DFT results

We ran r2SCAN+rVV10 on the band of the symmetric Hf-O stretch of O bonded to C and Hf (mixed with the O-C stretch of CH3 bonded to O; one mode per cell) at the reacting site before the step O-Hf(OMe)3* + H2O → O-Hf(OH)(OMe)2* + MeOH (earlier: Hf(OMe)4 monomer binds at O-H and loses OMe as MeOH) on α-cristobalite SiO2(101) with 4.9 single silanols per nm² (1.6 nm² cell) and found that its average length of the bonds undergoing the stretching vibration is 1.926 angstrom and its longitudinal interatomic force constant (Cartesian IFC) of the bond is 23.1 eV/Å².